Computed values

formula & system & functional & remark & result \\
\hline
amorphous InGaZnO$_{4}$ with a low mass density of 5.24 g cm⁻³ & Ga atom (bonded to 4 O at 1.79 to 1.86 Å), quenched structure 5, no defects & DFT (r2SCAN) & such values missed their lab check; a learned potential made the glass & ⁷¹Ga quadrupolar coupling constant C_Q 14.8 MHz; η$_{Q}$ 0.87 \\
am-Ga$_{2}$O$_{3}$ & Ga atom (bonded to 4 O at 1.83 to 1.89 Å) (the lower in coupling of 2 such), quenched structure 3, no defects & r2SCAN with semicore states & such values missed their lab check; a learned potential made the glass & ⁷¹Ga quadrupolar coupling constant C_Q -16.8 MHz \\